Task: estimate the SevenNet-l3i5 (machine-learned potential) result for Ba2SnO4 [Fddd, #70].
Answer: heat of formation -2.27 eV atom⁻¹

Q: What does GGA-PBEsol give for Cs2AuCuSe2 [C2/m, #12]?
A: The heat of formation is -0.72 eV atom⁻¹.

Task: estimate the r²SCAN result for Ti3AlB4 [Pmmm, #47].
Answer: heat of formation -0.92 eV atom⁻¹

Q: What does vdW-DF-C09 give for CsYSe2 [R-3m]?
A: The heat of formation is -1.96 eV atom⁻¹.

Q: What does HSE give for AgInSn [P42/mmc]?
A: The heat of formation is 0.02 eV atom⁻¹.

Q: What does r2SCAN+D3(BJ)-ATM give for VSi3C4 [Cm, #8]?
A: The heat of formation is -0.14 eV atom⁻¹.

Q: What does GGA-PBEsol give for CaZn3Se4 [Pm, #6]?
A: The heat of formation is -0.87 eV atom⁻¹.

Q: What does r²SCAN give for Ca3Ni2O5 [Immm, #71]?
A: The heat of formation is -2.34 eV atom⁻¹.

Q: What does GGA-PBEsol give for PtCu3Ag2 [P-3m1]?
A: The heat of formation is 0.03 eV atom⁻¹.

Q: What does SCAN give for Ba2BiNbO6 [R-3] (remark: doubtful: it includes the strain energy of another functional's geometry)?
A: The heat of formation is -2.74 eV atom⁻¹.

Q: What does GGA-PBEsol give for Hf2Ti4CN5 [P3m1, #156]?
A: The heat of formation is -1.73 eV atom⁻¹.

Q: What does RPA@r2SCAN give for KScSe2 [P-3m1, #164]?
A: The heat of formation is -1.84 eV atom⁻¹.